First-principles data

magnesium oxide (MgO), O vacancy defect, charge +1, spin 1/2, about Oh symmetry by DD-PBE0 on HSE06 geometries -> total spin-up minus spin-down population of the Mg atoms 0.77 electrons, total spin-up minus spin-down population of the O atoms 0.24 electrons